Computed values

Within PBEsol, monoclinic HfWTi$_2$O$_8$ (Pm, no. 6) (+0.5% biaxial strain in the (001) plane) is found to have a lattice constant a of 4.744 angstrom, a lattice constant b of 3.008 angstrom, a c-axis lattice parameter of 9.372 angstrom, a mass per unit volume of 7.277 g cm⁻³, a mean nearest-neighbour distance of 1.967 angstrom and a min. Ti–1NN distance of 1.922 angstrom.